Calculated properties

BiN₂F₃ in P2₁/m, No. 11 / r2SCAN+rVV10 / energy of formation: -1.69 eV/atom
YPdZn in P-62m, No. 189 / r²SCAN / absorption of a small sphere in water (400 to 700 nm): 23 μm²/μm³ / absorption of a small sphere in water (700 to 1350 nm): 5.5 μm²/μm³
Ba₂Sr₃Al₅Sn in P-6m2, No. 187 / r²SCAN / energy of formation: -0.41 eV/atom
Sc₆WBi₂ in P-62m, No. 189 / r²SCAN / mean Bader charge (Sc): 1.34 e / mean Bader charge (W): -4.05 e / mean Bader charge (Bi): -2.01 e